HfZrCTe in P6<sub>3</sub>mc by r2SCAN => bulk modulus K 146 GPa
Mg<sub>5</sub>Au<sub>2</sub> in C2/c by r2SCAN => atomic volume 20.2 Å^3/atom
Ba<sub>2</sub>ZnGe in P2<sub>1</sub>/m by r2SCAN => reflectance dip wavelength 550 nm, reflectivity at the bottom of the spectral dip 39 %
HfZrRh in P4/mmm by r2SCAN => total DOS at the Fermi energy calculated with SOC 0.70 per eV per atom, atomization energy per atom with SOC 6.24 eV/atom
ScZrPtZn in Pmmm by r2SCAN => number of electrons in occupied 3d states per Zn atom 9.9, occupied Zn 3d band center relative to the Fermi level -7.53 eV
V2MoSiO6 in P1 by r2SCAN+U => calculated VBM–CBM gap 0.61 eV
orthorhombic ordered Rb0.5K1.5S in Pmc21 by HSE06 => calculated VBM–CBM gap 3.41 eV
La<sub>2</sub>Ni<sub>4</sub>Ga<sub>5</sub> in Fmmm by r2SCAN => ρλ along the worst axis 28.7 ×10⁻¹⁶ Ω m²
DyMoC<sub>2</sub> in Pnma by r2SCAN => DOS at E<sub>F</sub> 0.34 per eV per atom
AgAuSb4 in P21/c by r2SCAN+rVV10 => interband contribution to ε<sub>2</sub> at 3 eV 16, interband contribution to ε<sub>2</sub> at 5 eV 4.7
LaEu3Al8 in R3m by r2SCAN => atomic volume 21.8 Å^3/atom
Sc<sub>3</sub>NiC<sub>4</sub> in Immm by r2SCAN => ⟨V<sub>Bader</sub>⟩(Sc) 9.5 Å³, ⟨V<sub>Bader</sub>⟩(Ni) 12.0 Å³, ⟨V<sub>Bader</sub>⟩(C) 12.1 Å³